DFT results

Within HSE06+D3(BJ), a two-dimensional (2D) nanosheet of WV3Se8 (Cm) (2 layers) is found to have a magnetic moment of 0.25 μB/atom.
Within DFT-HSE06, SrCaGa4O8 (Imm2) is found to have a lattice constant a of 8.090 Å, a lattice constant b of 9.137 Å and a lattice constant c of 5.162 Å.
Within DFT (LDA), Se_Ge in Ge2N2O (Cm) (1 in 12) (remark: doubtful: it includes the strain energy of another functional's geometry) is found to have a substitution energy of 4.84 eV.
Within DFT-HSE06, H substituting for O (site 1 of 3) in theta-Al2O3 (C2/m) (8.33% H) is found to have a lattice constant a of 11.71 Å, a lattice constant b of 2.909 Å, a lattice constant c of 5.808 Å, a mean distance from the doped site to its 3 nearest neighbours of 1.860 Å and a change in volume per atom of 1.522 %.